[PBEsol on HSE06 geometries] theta-aluminum(III) oxide, aluminum–oxygen divacancy, charge +1, spin 1, on the Al site with 4 O at a mean 1.77 Å and the O site with 3 Al at a mean 1.83 Å, about C1 symmetry, nucleus: Al with 6 O at 1.82 to 1.95 Å, part of the defect, 3.57 Å from the atom with the most spin (remark: the isotropic part lacks core polarization): isotropic hyperfine parameter a for ²⁷Al = -9.80 MHz, ²⁷Al anisotropic hyperfine constant b (A∥ = a + 2b) = 0.23 MHz
[DD-PBE0 on HSE06 geometries] wurtzite aluminium nitride (P6_3mc, #186), vacancy on the nitrogen sublattice, charge 0, spin 1/2, about Cs symmetry, nucleus: Al with 3 N at 1.89 to 1.93 Å, 3.12 Å from the atom with the most spin, mean of 3 alike (remark: the isotropic part lacks core polarization): isotropic hyperfine parameter a for ²⁷Al = 164 MHz, ²⁷Al anisotropic hyperfine constant b (A∥ = a + 2b) = 13.9 MHz